compound  space group  case  theory  calculated largest Eg near the Fermi energy [eV]  calculated gap between the highest occupied and lowest unoccupied levels [eV]  observed
tetragonal RaCd₂P₂  I4/mmm, no. 139  neutral V(P) defect, cell size N_atoms = 25  HSE06  1.197  0.000  -
1T-TiS2  P-3m1  -  HSE06+D3(BJ)  0.464  0.464  band gap = 0.2 eV (approximate, degenerate semiconductor)
monoclinic Ga₄Al₂N₅P  Cm, no. 8  -  r²SCAN0  1.885  1.885  -
ilmenite-type zinc metatitanate  -  Ge(Ti) defect, 1-in-8 replacement  HSE06  4.863  4.863  undoped ZnTiO3 (R-3): band gap = 3.06 eV